Computed values

r²SCAN run on Ni2PtGa3(103) surface [P212121], no spin finished: work function φ = 4.77 eV